Calculated properties

crystal & space group & functional & result \\
\hline
MnSc2TiO6 & P21/c & r2SCAN+U & oxygen 2p occupation number per atom 5.0; mean energy of the filled oxygen 2p states measured from the valence band edge -3.97 eV \\
HfCo4Ir & F-43m, No. 216 & r2SCAN & average QTAIM atomic volume of Hf 12.1 Å3; average QTAIM atomic volume of Co 11.2 Å3; average QTAIM atomic volume of Ir 19.5 Å3 \\
(NH3)2·H2O & P21/c, No. 14 & r2SCAN+rVV10 & average partial charge on nitrogen by Bader partitioning -1.19 e; average partial charge on hydrogen by Bader partitioning 0.46 e; average partial charge on oxygen by Bader partitioning -1.31 e \\
La2Ni4Cu5 & Fmmm, No. 69 & r2SCAN & PDOS(EF) of lanthanum 5d orbitals per eV per atom of La 0.50; PDOS(EF) of lanthanum 4f orbitals per eV per atom of La 0.046; PDOS(EF) of nickel 3d orbitals per eV per atom of Ni 0.40; PDOS(EF) of copper 3d orbitals per eV per atom of Cu 0.10 \\